| Formula | Space group | System | Theory | Remark | Result |
|---|---|---|---|---|---|
| Nb1 Si2 | P6222 | Co in solid solution, rich limits set by the pure elements or spontaneous vacancies, ignoring other compounds | RPBE on r2SCAN geometries | the same calculation in r2SCAN missed its lab check | equilibrium Ea for Si-vacancy-assisted diffusion from the ground-state site, Nb-rich 2.02 eV; activation energy for Si-vacancy-mediated diffusion at equilibrium under Si-rich conditions, referenced to the most stable site 3.69 eV |
| Rh1 Si1 | Pnma | K in solid solution, rich limits set by the pure elements or spontaneous vacancies, ignoring other compounds | PBEsol on r2SCAN geometries | the same calculation in r2SCAN missed its lab check; this route is in doubt | equilibrium Ea for Si-vacancy-assisted diffusion from the ground-state site, Rh-rich 2.24 eV; activation energy for Si-vacancy-mediated diffusion at equilibrium under Si-rich conditions, referenced to the most stable site 5.49 eV |